Computed values

LiPd2ScTe2 [No. 115]; r2SCAN+rVV10; density ρ: 6.89 g/cm^3; ΔE vs. competing phases: 20 meV atom⁻¹; E_coh per atom: 4.27 eV/atom